{"compound": "NaZn(OH)3", "space_group": "P4_2bc", "method": "r²SCAN+SOC", "r²SCAN energy gap with spin-orbit interaction [eV]": 3.87}
{"compound": "Sr3P3N7", "space_group": "P2/c", "method": "r²SCAN shifted to the HSE06 gap", "static index of refraction (electronic only)": 2.04, "clamped-ion dielectric permittivity ε(∞)": 4.14, "refractive index at a wavelength of 589 nm": 2.08, "double refraction at long wavelengths": 0.050, "birefringence (λ = 589 nm)": 0.056, "reciprocal dispersive power": 35}
{"compound": "Zn(NO3)2", "space_group": "R-3", "method": "r²SCAN", "n-type DOS effective mass [m_e]": 7.3, "conduction band effective density of states Nc at room temperature [cm^-3]": 4.9e+20, "energy separation to the next conduction band [eV]": 0.00, "hole mass [m_e]": 5.8, "hole density-of-states effective mass [m_e]": 6.8, "hole effective density of states (Nv) at room temperature [cm^-3]": 4.5e+20}
{"compound": "ordered PbSe0.2S0.8", "space_group": "C2/m", "method": "HSE", "theoretical bandgap [eV]": 0.79}
{"compound": "K2CeU2S6", "space_group": "C2/m", "method": "r²SCAN+rVV10", "unsigned on-site spin magnetic moment (Ce, w/ SOC) [Bohr magnetons]": 1.01, "unsigned on-site spin magnetic moment (U, w/ SOC) [Bohr magnetons]": 2.12, "total spin magnetization with SOC [μB per formula unit]": 5.75}
{"compound": "BaRhSbO6", "space_group": "P312", "method": "r²SCAN", "n-type DOS effective mass [m_e]": 25, "conduction band effective density of states Nc at room temperature [cm^-3]": 3.2e+21, "gap to the next-higher conduction band in the same spin channel [eV]": 0.00, "hole mass [m_e]": 3.4, "hole density-of-states effective mass [m_e]": 5.3, "hole effective density of states (Nv) at room temperature [cm^-3]": 3.1e+20}
{"compound": "Mg5In4", "space_group": "I4/mmm", "method": "r²SCAN", "C_abs/V of a small sphere in water (400–700 nm) [μm²/μm³]": 4.6, "C_abs/V of a small sphere in water (700–1350 nm) [μm²/μm³]": 1.6}
{"compound": "Ba6PtAu2", "space_group": "P21/c", "method": "r²SCAN", "orbital-resolved DOS at EF for Ba 5d (eV⁻¹ per Ba atom)": 0.81, "orbital-resolved DOS at EF for Pt 5d (eV⁻¹ per Pt atom)": 0.058, "orbital-resolved DOS at EF for Au 5d (eV⁻¹ per Au atom)": 0.028}